First-principles data

Compound, Symmetry, Case, Method, Result
tetragonal Al16Ni3Sc4, P4/mmm, -, DFT-r2SCAN, volume 16 Å³/atom
B20 OsSi, -, (100) slab, DFT-r2SCAN, surface energy 2.4 J/m2